First-principles data

When Ga substituting for Mn in RbK2Mn2F7 (space group I4/mmm) (1 in 4) is calculated with AM05 (remark: not the ground state), the calculated highest occupied to lowest unoccupied eigenvalue gap is 0.109 eV.
When Fe₅Sn (space group P-3m1) is calculated with HISS, the calculated bandgap is 0.0 eV.
When a Pb_Al center in zinc-blende AlAs (1 out of 27) is calculated with PBEsol (remark: doubtful), the substitution energy E_sub is 2.0 eV.
When RaAg2SiS4 (space group I222) is calculated with r2SCAN, the strong-absorption onset (α = 10 μm⁻¹) is 3.346 eV, the reflectivity at 589 nm is 19.10 %, the refractive index at 589 nm is 2.553, the imaginary refractive index (589 nm) is 0.007, the refractive index at 193 nm is 2.284 and the imaginary refractive index (193 nm) is 1.381.
When Si substituting for Mo in MoAs2 (space group C2/m) (1 in 12) is calculated with HISS (remark: doubtful: the cell isn't fully relaxed), the density of electronic states g(E) within roughly 0.4 eV on either side of the Fermi level is 0.204 states/eV per atom.
We ran r2SCAN on a (001) thin film of CmAs (approx. 12 Å thick, with Sn on the outermost Cm sites) and found that its net spin moment is 1.7 μ_B/atom.
When Fe₅Si(110) surface (space group P4/mmm) (film thickness 7.9 Å) is calculated with HSEsol, the density of electronic states g(E) within roughly 0.2 eV on either side of the Fermi level is 0.302 states/eV per atom, the spin polarization around the Fermi energy is -23.62 % and the maximum local spin moment is 3.227 Bohr magnetons.
We ran PBEsol on an As_Ga× center (next to 4 Sb) in Ga₂Al₅As₂Sb₅ (space group R3m) (42-atom host supercell) (remark: doubtful: it relaxed to a cell whose proportions differ from the given one's by over 8%) and found that its total magnetization of the cell is 0.079 Bohr magnetons and its maximum local spin moment is 0.006 Bohr magnetons.
When GeSi₃C₃Sn(010) surface (space group Amm2) (film thickness 6.9 Å) is calculated with r2SCAN, the mean nearest-neighbour distance is 1.985 Å, the separation of the film's two opposite outermost atomic planes is 6.503 Å and the minimum interatomic distance is 1.845 Å.
When GaBNP(11-20) surface (space group P3m1) (film thickness 7.9 Å) is calculated with PBEsol, the conduction band minimum below the vacuum level is 4.0 eV.
When a V_Fe× center in Zr₂Fe₃Rh (space group P6₃/mmc) (36-atom host supercell) is calculated with PBEsol+DMFT, the largest local d moment surviving at long times in the paramagnet is 0.883 Bohr magnetons and the largest instantaneous d-shell moment m_inst is 2.006 Bohr magnetons.
We ran PET-OMat-S (machine-learned potential) on BaPd2AsSb (space group Fmmm) and found that its volume is 24 A^3/atom.
We ran r2SCAN on the (110) surface of PdAgZn2 (space group Fm-3m) (10.8 Å film) and found that its density of electronic states g(E) within roughly 0.2 eV on either side of the Fermi level is 0.324 states/eV per atom.
When Ca₃InN₃ (space group Cmcm) is calculated with r2SCAN, the volume is 17 A^3/atom.
When Hf₂Zr₅C₃N₄ (space group Cm) is calculated with HISS, the density of electronic states g(E) within roughly 0.4 eV on either side of the Fermi level is 0.173 states/eV per atom.
We ran PBEsol on a Sb_Pb center in CeAgPb (space group P6₃mc) (1 out of 12) and found that its a-axis length is 4.847 Å, its lattice constant c is 7.398 Å, its ⟨d_NN⟩ (dopant site, 10-fold coordination) is 3.189 Å and its lattice volume change on a per-atom basis is -0.245 %.
We ran r2SCAN on the (11-20) surface of CsMnInCl6 (space group P312) (6.5 Å film) and found that its IP is 6.7 eV.
When H₂VSeO₅ (space group P-1) is calculated with DSH (remark: doubtful), the calculated largest spacing between adjacent energy levels near the Fermi level is 5.206 eV.
We ran HSE06 on ZrCoGe(001) surface (space group Pnma) (film thickness 7.1 Å) and found that its WF is 3.4 eV.
When a (0001) thin film of Ag₃Sn (thickness of about 7 Å, with substitution of the outermost Sn by Pb) is calculated with r²SCAN+rVV10 (remark: doubtful), the density of electronic states g(E) within roughly 0.2 eV on either side of the Fermi level is 0.420 states/eV per atom.
When Sc₅GeTe₄(100) surface (space group I4/m) (film thickness 9.1 Å) is calculated with LDA, the density of electronic states g(E) within roughly 0.2 eV on either side of the Fermi level is 0.665 states/eV per atom.
We ran PBEsol on HfFe₅ (space group F-43m) and found that its elastic modulus C44 is 103.1 GPa, its maximum local spin moment is 2.821 Bohr magnetons, its isotropic Poisson ratio (VRH) is 0.289, its longitudinal wave velocity of the polycrystalline aggregate is 5.558 km s⁻¹, its transverse wave speed c_T in a polycrystalline solid is 3.026 km s⁻¹ and its elastic Debye temperature θ_D is 432.9 K.
When Cs2MgI4 (space group I4/mmm) is calculated with PBEsol, the formation energy from the elements is -1.5 eV/atom.
When a Hf_Zr center in ScZrPd₆ (space group P4/mmm) (1 out of 4) is calculated with PET-OMat-S (machine-learned potential), the substitution energy E_sub is -0.2 eV.
We ran PBEsol on a neutral Cu vacancy (13-fold site) in HfTi3Cu2 (space group P4mm) (24-atom cell) and found that its density of electronic states g(E) within roughly 0.4 eV on either side of the Fermi level is 0.770 states/eV per atom.
When InCoTiS₃ (space group P2₁/m) is calculated with r2SCAN, the density of electronic states g(E) within roughly 0.4 eV on either side of the Fermi level is 0.286 states/eV per atom, the spin polarization around the Fermi energy is -39.05 % and the maximum local spin moment is 1.723 Bohr magnetons.
We ran rev-vdW-DF2 on a neutral Hf vacancy in HfSnS4 (space group P-3m1) (36-atom cell, from the pure elements) and found that its formation energy is 7.3 eV.
When NbCo (space group P2/m) is calculated with GAM, the density of electronic states g(E) within roughly 0.4 eV on either side of the Fermi level is 1.194 states/eV per atom.
We ran LDA on Co₂Cu₅(11-20) surface (space group R-3m) (film thickness 3.7 Å) (remark: doubtful) and found that its density of electronic states g(E) within roughly 0.2 eV on either side of the Fermi level is 0.626 states/eV per atom and its spin polarization around the Fermi energy is -50.79 %.
When WN2 (space group Fd-3m) is calculated with HSE06, the calculated largest spacing between adjacent energy levels near the Fermi level is 1.386 eV and the calculated highest occupied to lowest unoccupied eigenvalue gap is 1.386 eV.
We ran WC on a Se_Ge× center in Cs₂GeSe₄ (space group P-1) (28-atom host supercell) and found that its calculated largest spacing between adjacent energy levels near the Fermi level is 1.163 eV and its calculated highest occupied to lowest unoccupied eigenvalue gap is 1.163 eV.
When HgSe (space group Pmn2₁) is calculated with PBEsol, the calculated bandgap is 0.3 eV. When HgSe (F-43m) is measured, the band gap is 0.0 eV (zero-gap material).